DFT results

orthorhombic Zn3Rb2GeAs4 in #21, +2% biaxial strain in the (001) plane | DFT (PBEsol) | elastic strain energy 2.200 meV atom⁻¹ | average in-plane normal stress (+ tensile, − compressive) 0.793 GPa
Na3As-type sodium antimonide, +3% uniaxial strain along [1-100], other dimensions held | vdW-DF-cx | elastic strain energy 3.076 meV atom⁻¹ | uniaxial stress σ (positive in tension) 1.099 GPa